Calculated properties

DSH gives RbBiSTe [R3m] a calculated smallest direct gap of 2.223 eV.